UReB₄ [Cmmm, No. 65], Nb_U center, sublattice concentration 1/4 by TASK → DOS near EF (about ±0.4 eV) 0.520 states/eV per atom